Calculations on a single tantalum adatom on a bare TaC(100) surface with RPBE (remark: the same calculation in r2SCAN+rVV10 missed its lab check on barriers) yield an activation energy for adatom hopping along the easiest direction of 0.423 eV.

With RPBE, we obtain for a single Mo adatom on Cu(100) with Al in a quarter of its top layer (remark: not checked against measurements; the added element's arrangement is assumed) an activation energy for adatom hopping along the easiest direction of 0.477 eV and an adatom–surface atom exchange barrier, E_ex of 0.456 eV.